First-principles data

With r²SCAN, we obtain for an In atom (neighbours O at 2.07, 2.09, 2.15, 2.16 and 2.25 Å; nearest metal Ga at 2.98 Å; 2.73 Å from the defect) at an O vacancy holding two H (charge +1; as two H on metals; the missing O was bonded to 1 In and 3 Zn; nearest metals Zn at 1.8 Å, In at 2.0 Å, Zn at 2.1 Å, Zn at 3.0 Å and Zn at 3.1 Å) in low-density non-crystalline InGaZnO4 (mass density 4.75 g/cm³) (remark: a learned potential made the glass; the structure isn't a minimum in HSE06; this form is never the stable one in HSE06) a s contribution to the local spin moment in the PAW sphere of -0.002 electrons, a l = 1 projected spin population in the atom's PAW augmentation sphere of -0.001 electrons and a n_d↑ − n_d↓ in the atom's PAW sphere of 0.001 electrons.